First-principles data

r2SCAN gives a Zn atom (bonded to 4 O; to 5 O without the defect; 2.63 Å from the defect) at an O vacancy holding one H (charge -1; as H on metal; the missing O was bonded to 1 In, 2 Ga and 1 Zn; nearest metals Zn at 1.5 Å, Ga at 1.8 Å, Ga at 2.1 Å, Zn at 2.6 Å and In at 3.6 Å) in amorphous In-Ga-Zn oxide (In:Ga:Zn = 2:3:1) (remark: not checked against measurements; a learned potential made the glass; metals trap two of the electrons, and in HSE06 such forms are almost never as stable as charge +1; without the cell's charged background, about 0.2 eV higher per unit of positive charge; with the core hole its sign may differ) an initial-state Zn 1s binding energy relative to the average for zinc in the defect-free film of 0.23 eV and a Zn 1s BE shift (initial state only, same atom, defective minus pristine) of -0.36 eV.
HSE06 gives interstitial P in zinc-blende GaP [F-43m] (charge 0, spin 1/2, about Cs symmetry, nucleus: Ga with 4 P at 2.36 to 2.37 Å, 5.42 Å from the atom with the most spin, mean of 2 alike) (remark: the isotropic part lacks core polarization) a principal value of A(⁶⁹Ga) closest to zero of 20.6 MHz, a ⁶⁹Ga principal hyperfine coupling constant (second largest in magnitude) of 20.8 MHz and a largest-magnitude principal value of the ⁶⁹Ga hyperfine tensor of 29.6 MHz.